Simulation summary

Compound	Space group	System	Method	Result
Mg2Y3Li	P4/mmm	-	MACE-MPA-0 (machine-learned potential)	ΔHf 0.0 eV per atom
PdTe2	P-3m1	-0.75% uniaxial strain along [0001]	DFT-PBEsol	lowest zone-center optical phonon frequency (negative if imaginary) 80.59 cm-1